DFT results

Calculations on the Ta interstitial (Ta$_{\mathrm{i}}$) in 4H-carborundum with r²SCAN (remark: this charge state isn't settled) yield a minimum Ta–C interatomic distance in charge state +3 of 1.93 angstrom and a minimum Ta–C interatomic distance in charge state +1 of 2.12 angstrom.